Computed values

gamma-titanium aluminide, Ti(2p) photoemission peak, reference: titanium, in space group 194
functional: DFT (r2SCAN)
core-level ΔEb: -0.27 eV
final-state part of the XPS binding energy shift: 0.09 eV